Calculated properties

| Crystal | System | Functional | Remark | log10 of the reaction rate per free site in s⁻¹ from the gas at 1 Torr and 100 °C | log10 of the reaction rate per free site in s⁻¹ from the gas at 1 Torr and 200 °C | log10 of the reaction rate per free site in s⁻¹ from the gas at 1 Torr and 300 °C | log10 of the reaction rate per free site in s⁻¹ from the gas at 1 Torr and 400 °C | lg(k/s⁻¹), adsorbed state → TS, at 100 °C | lg(k/s⁻¹), adsorbed state → TS, at 200 °C |
|---|---|---|---|---|---|---|---|---|---|
| hydroxylated α-cristobalite SiO<sub>2</sub>(101) with 4.9 single silanols per nm² | reaction O-Fe(acac)2* + H2O → O-Fe(OH)(acac)* + Hacac (co-reactant's ligand exchange; following O-H* + Fe(acac)3 → O-Fe(acac)2* + Hacac; the grafted Fe is bonded to one O of the surface), cell cross-section 1.63 nm² parallel to the surface | transition-state theory on rev-vdW-DF2//r²SCAN+rVV10 | r2SCAN+rVV10 missed its lab check on barriers; a higher saddle may lie on the way; a lower path may exist; the products lie above the transition state | 0.6 | 0.7 | 0.8 | 0.9 | 2.3 | 4.4 |